DFT results

formula  space group  theory  E_form [eV atom⁻¹]
Mn3Ni2  P4/mmm, tetragonal  r2SCAN meta-GGA  -0.2